Simulation summary

Task: estimate the scalar-relativistic CCSD(T) result for a two-atom system of uncharged Li and Bi in free space (for the lowest-energy unrestricted determinant found) (remark: unlike r2SCAN's).
Answer: twice the total spin projection (2S_z) at 1.6 Å 0.00

Q: What does hybrid DFT (HSE06) give for diffusion of O-site C via O vacancies in hafnium oxide (HfO2) [Pca2_1, orthorhombic] (path: the lowest for long-range travel along one line, charge -2) (remark: not checked against measurements)?
A: The migration barrier Em is 3.16 eV.

Q: What does r²SCAN+rVV10 give for the band of the Si-H stretch of SiH bonded to Ge (one mode per cell) at the reacting site after the step SiH3* → SiH* + H2(g) (at two bonded surface atoms (Ge-SiH3 and Ge-H)) on otherwise H-covered Si(110) (1.3 nm² cell) (remark: the product may have lower forms)?
A: The harmonic normal-mode frequency is 2020 cm^-1, the anharmonic wavenumber estimated from a Morse potential is 1942 cm^-1 and the harmonic wavenumber after deuteration (H → D) is 1453 cm^-1.

Task: estimate the DFT-LDA result for Ruddlesden-Popper-type Ba3Hf2O7 (I4/mmm, fully optimized at zero pressure, axes referred to the Ruddlesden-Popper aristotype, a ≤ b) (remark: not checked against measurements).
Answer: mean bridging-anion bond angle between neighbouring octahedra 178.8 degrees

Q: What does DFT (r2SCAN) give for a Zn atom (bonded to 3 O and 1 H; to 3 O without the defect; 1.75 Å from the defect) at interstitial H (charge -1; as H on metal; nearest metals Zn at 1.7 Å, Zn at 1.7 Å, Zn at 2.9 Å, Ga at 3.0 Å and Zn at 3.3 Å) in a-InGaZnO (In:Ga:Zn = 1:3:6) (remark: such values missed their lab check; a learned potential made the glass; usually not the lowest form at this charge; includes a lasting rearrangement of the glass)?
A: The C_Q (e²qQ/h) of ⁶⁷Zn is 40.3 MHz and the quadrupolar asymmetry parameter ηQ is 0.20.

Task: estimate the DFT-LDA result for GaN (wurtzite), Y content 33.3% of cation sites (film orientation (0001), +3% biaxial strain, Ga32Y16N48 simulation cell, one quasi-random structure) (remark: the same calculation in r2SCAN+rVV10 missed its lab check).
Answer: high-frequency dielectric constant perpendicular to the c axis 6.66 and optical dielectric constant along the c-axis 6.64

Task: estimate the rev-vdW-DF2 result for Ir(CO)(a) → Ir(a) + CO(a) on the IrAl(110) surface terminated by both Al and Ir.
Answer: length of the breaking Ir-C bond in the transition state 2.38 Å, imaginary frequency of the transition state (magnitude, rigid slab) 209 cm^-1, net Bader charge of the adsorbate at the transition state -1.31 e and change in forward activation energy on including zero-point energy -0.04 eV

Task: estimate the LAK on r²SCAN geometries result for an In atom (bonded to 6 O at 2.08 to 2.32 Å) in InGaZnO4 (amorphous, low density, 4.75 g/cm³) (undefected host, quenched structure no. 8) (remark: such values missed their lab check, which had only other elements; a learned potential made the glass).
Answer: C_Q(¹¹⁵In) 172 MHz

Q: What does transition-state theory on optB88-vdW//r²SCAN+rVV10 give for the reaction RuCp2 → C10H9Ru* + H* (by C-H scission, with the H going to the surface's N; RuCp2 = bis(cyclopentadienyl)ruthenium) at a full inhibitor layer of pyridine (bound by pyridine → C5H4N* + ½ H2; 4.5 per nm²) on TiN(100) (clean surface) (in-plane cell area 1.78 nm², pressure of the gas 10 Pa) (remark: not checked against measurements; from a constrained structure, not a true saddle; the final products' energy is unknown; with estimated vibrations)?
A: The log10 of the site-normalized net reaction rate in s⁻¹ at 150 °C, with competing channels neglected is -39.9, the log10 of the site-normalized net reaction rate in s⁻¹ at 250 °C, with competing channels neglected is -32.2 and the log10 of the site-normalized net reaction rate in s⁻¹ at 350 °C, with competing channels neglected is -27.0.

Q: What does hybrid DFT (HSE06) give for polar orthorhombic (Pca21) ZrO2 with Ga on 3.12% of the cation sites and Nb on 3.12% of the cation sites (0 GPa, Zr30GaNbO64 quasirandom supercell, single configuration, single domain, 1-axis on the long axis, 3-axis on the polarization vector as defined from cubic fluorite) (remark: not checked against measurements)?
A: The piezoelectric modulus d33 is -1.7 pm/V, the piezoelectric modulus d31 is -6.9 pm/V, the piezoelectric modulus d32 is -2.6 pm/V, the piezoelectric modulus d15 is -5.8 pm/V, the piezoelectric modulus d24 is 8.4 pm/V and the d33,f of a substrate-clamped film along the c axis is -4.03 pm/V.

Task: estimate the DFT (r2SCAN) result for a S atom occupying an O lattice site in alpha-quartz O2Si [P3_221, trigonal] (q = 0).
Answer: average partial charge from Bader analysis of 2 silicon atoms 2.1 Å away from the defect center 3.12 e, Bader partial charge q on one oxygen atom lying 2.8 Å from the defect center -1.62 e, average partial charge from Bader analysis of 2 oxygen atoms 2.9 Å away from the defect center -1.62 e, average partial charge from Bader analysis of 6 oxygen atoms 3.1 Å away from the defect center -1.62 e, Bader partial charge q on one oxygen atom lying 3.2 Å from the defect center -1.62 e and Bader partial charge q on one silicon atom lying 3.2 Å from the defect center 3.23 e

Q: What does CCSD(T)//ωB97X-D3(BJ) give for the gas-phase dissociative electron attachment e⁻ + SnMe2F2 → SnMe2F⁻ + F (remark: not checked against measurements)?
A: The thermochemical threshold at 0 K is 3.11 eV.